Calculated properties

formula	space group	case	method	remark	result
pristine α-Al2O3(0001)	-	surface O atom (bonded to 3 Al, and to Al of the adsorbate; 0.1 Å below the adsorbate-free surface's top heavy atom; one of 3 alike) beside intact adsorbed AlMe2Cl, areal coverage of 0.73 per square nanometer	PBEsol ΔSCF on r2SCAN+rVV10 geometries	its lab check passed, but had no case like this	BE(O 1s) relative to E_vac of the surface prior to adsorption (single-line experimental calibration) 536.38 eV; O 1s chemical shift referenced to the substrate's own O 1s line 0.92 eV
CO* → C* + O* on O-precovered Ir(211) (3.7 O/nm²)	-	1.09 nm² surface supercell	RPBE//rev-vdW-DF2	not checked against measurements	reaction energy for separately adsorbed reactants and products 2.22 eV
nitrogen incorporated in place of oxygen in an amorphous oxide of In, Ga and Zn in the atomic ratio 2:1:2	-	average over sites	DD-PBE0	a learned potential made the glass; not checked against measurements, and a related check on crystals missed	Ec − ε(+/−) 1.01 eV; ε(+/−) − Ev 2.15 eV
H:Si0.5Ge0.5(100)-2×1 (two H per dimer, one on each atom)	-	reaction Si-H* + AlMe2(OiPr) → Si-AlMe(OiPr)* + CH4 (ligand exchange on a hydrogen-ended surface), surface cell area 1.22 nm²	RPBE//r2SCAN+rVV10	not checked against measurements; one random arrangement of the alloy	binding energy before reaction (negative if bound) 0.42 eV; reaction energy after desorption of the gaseous product, relative to the separated reactants -0.34 eV; ΔE_rxn from the separated reactants to the adsorbed products, prior to desorption -0.13 eV; E_des of the gaseous product -0.20 eV
bond scission in Mo(NH)(CO)3* to give Mo(CO)3* and NH* on a β-Mo2N(001) slab terminated by Mo and N atoms	-	-	harmonic transition-state theory on rev-vdW-DF2	this method missed its lab check on barriers	log10 of the forward rate constant in s⁻¹ at 200 °C 6.7; log10 of the forward rate constant in s⁻¹ at 300 °C 7.8; log10 of the forward rate constant in s⁻¹ at 400 °C 8.7; log10 kb (s⁻¹ per site, unit coverages) at 300 °C 8.9
monoclinic HfO2	P21/c	S on O's site, on the O site with 3 Hf neighbours at a mean 2.08 Å, net spin 0 μB at charge 0 and 1 μB at charge -1	r²SCAN	one charge would lose its carrier to a band; the host also self-traps holes; such values missed their lab check	0 K emission peak width (FWHM) for capture of a VBM hole by the -1 charge state 0.44 eV
gaseous TaEt	-	name: ethyltantalum	ωB97M-V//ωB97X-D3(BJ)	-	Ta 5d character of the excess-electron orbital in the relaxed anion 94 %; contribution from outside the free atoms' occupied shells to the extra electron's orbital in the optimised anion 4 %; rms radius of the added electron's orbital at the anion equilibrium geometry 1.6 Å
perovskite-type SrTiO3 in which lanthanum replaces 3 of the strontium atoms and aluminum replaces 3 of the titanium atoms in 8 formula units	-	P1, one SQS, σij = 0, pseudocubic frame with a ≤ b ≤ c	r2SCAN+rVV10	this method missed its lab check; omits the quantum motion that keeps real SrTiO3 non-polar	polar soft-mode frequency ωSM along a 103 1/cm; frequency of the soft mode polarized along b 112 1/cm; frequency of the soft mode polarized along c 170 1/cm; soft-mode dielectric strength normalised to the sum over all polar phonons (E ∥ a) 0.16; soft-mode fraction of the ionic dielectric tensor component ε_ion,bb 0.32; c-axis soft-mode contribution normalized to the c-axis ionic dielectric constant 0.29
a-SiO2 (4.1 OH/nm²)	-	band of the symmetric N-C stretch of CH3 bonded to N (mixed with the rock of CH3 bonded to N; one mode per cell) at the reacting site after the step O-H* + SiMe3(NMe2) → O-SiMe2(NMe2)* + CH4, 1.5 nm² supercell	r2SCAN+rVV10	such values missed their lab check in r2SCAN+rVV10; one small patch, and a learned potential made the glass; noisy force constants; the product may have lower forms	harmonic vibrational frequency 953 1/cm; ω_harm (D in place of H) 828 1/cm
AlMe3 adsorbed on 4H-SiC(0001), with one H on each top Si atom	-	coverage 1.02 per nm², intact	r2SCAN+rVV10	-	q_ads (Bader, net) -0.01 e; vacuum level shift upon adsorption 0.19 eV
reaction Ti(CH3CH(CH3)O)4* → Ti(CH3CH(CH3)O)3(CH3C(CH3)O)* + H* on Al-terminated Al3Ti(110) precovered with 5.9 CH3 per nm²	-	1.87 nm² surface supercell	harmonic transition-state theory on r2SCAN+rVV10//rev-vdW-DF2	the same calculation in rev-vdW-DF2 missed its lab check on clean surfaces' barriers; the barrier may be too low, as DFT didn't follow the whole path; may be too fast, as any rise to the separated fragments isn't counted	decadic logarithm of the reactive sticking coefficient at 300 °C in the absence of blocking by the layer -16.2
diamond cubic Si	Fd-3m	B on Si's site	DD-RSH-CAM	this method missed its lab check	q_max (stable charge states) 0.00 e; lowest stable defect charge state -1 e
interstitial H near the interface of amorphous HfO2 on amorphous Al2O3	-	0.3 Å into the amorphous Al2O3 from interface 2, bonded to 1 O at charge +1, bonded to 2 Hf at charge -1	HSE06	one site in one model; a metastable level; not converged with the cell's size; this method missed its lab check	0/-1 trap level above the valence band edge of amorphous HfO2 1.35 eV; (0/-1) charge transition level below the CBM of amorphous HfO2 4.21 eV; 0/-1 trap level above the valence band edge of amorphous Al2O3 1.12 eV; (0/-1) charge transition level below the CBM of amorphous Al2O3 4.32 eV
gas-phase dissociative electron attachment e⁻ + AlMe(Me-amd) → Al(Me-amd) + CH3⁻	-	Me-amd: N,N'-dimethylacetamidinato	B2GP-PLYP-D3(BJ)//ωB97X-D3(BJ)	not checked against measurements	thermodynamic threshold (T = 0 K) 2.07 eV
a shorted capacitor of polar (Pca21) Hf0.5Zr0.5O2 (001) between Mo(110) electrodes	-	8 cation planes thick, ordered alloy, bcc Mo strained to fit the film, abrupt single-domain model, polarization counted from cubic fluorite, with Ta in place of all the outermost cations and 1/2 O added for each outermost cation at its top interface, polarized toward the top interface, planes counted from the interface that the polarization points away from	r2SCAN+rVV10	not checked against measurements	plane-resolved DOS at E = EF in cation plane no. 1 0.088 per eV per cation; plane-resolved DOS at E = EF in cation plane no. 2 0.0056 per eV per cation; plane-resolved DOS at E = EF in cation plane no. 3 0.00028 per eV per cation; plane-resolved DOS at E = EF in cation plane no. 4 2.7e-05 per eV per cation; plane-resolved DOS at E = EF in cation plane no. 5 7.9e-05 per eV per cation; plane-resolved DOS at E = EF in cation plane no. 6 0.00084 per eV per cation
amorphous InGaZnO4 (a-InGaZnO4)	-	12 O atoms (those within 4 Å of the defect) at an O vacancy holding one H (charge -1; as H on metal; the missing O was bonded to 2 Ga and 1 Zn; nearest metals Ga at 1.9 Å, Zn at 2.5 Å, Ga at 2.9 Å, Ga at 3.1 Å and In at 3.6 Å)	r²SCAN	not checked against measurements; a learned potential made the glass; metals trap two of the electrons, and in HSE06 such forms are almost never as stable as charge +1; includes a lasting rearrangement of the glass; without the cell's charged background, about 0.2 eV higher per unit of positive charge	mean O 1s ΔBE (initial state, same atoms, defective minus defect-free) -0.01 eV